formula	system	theory	defect formation energy ΔH_D,q (q = +4, E_F = E_V) [eV]	defect formation energy ΔH_D,q (q = +3, E_F = E_V) [eV]
orthorhombic Ta3N5	substitutional P on the Ta site (P_Ta), 8f (0, 0.13, 0.56), at equilibrium with the competing phases the host would decompose into	r2SCAN with HSE06 band edges	-1.25	-0.37